First-principles data

Compound, Case, Method, Remark, Result
bare W(110) surface, "ordered monolayer of the amine C18H39N (R-NH2 → RNH2*, R = octadecyl), 3.54 molecules per nm², 1 per cell", optB88-vdW on rev-vdW-DF2 geometries, this kind of calculation missed its lab check; such changes were mostly too negative; noisy by about 0.05 eV, work function change upon coating -2.59 eV
Ru(0001) with 1.0 F/nm² on the terrace, "etch step *RuOF + *F → RuOF2(g) (the Ru is an adatom, and takes F from the terrace), 1.01 nm² cell", r²SCAN+rVV10, not checked against measurements, energy barrier 0.43 eV; reverse activation energy from the adsorbed products 0.28 eV